At the r2SCAN+rVV10 level, perovskite-type BaTiO3 containing 2 K on Ba sites and 2 Ta on Ti sites per 8 formula units (one quasi-random cell, stress-free, space group Cm) (remark: not checked against measurements) shows a mean bond distance around K of 2.846 Å, a shortest K bond length of 2.807 Å, an effective coordination number of K of 12.0, a maximum K displacement from the ideal position of 0.07 Å, a mean bond distance around Ba of 2.824 Å and a shortest Ba bond length of 2.715 Å.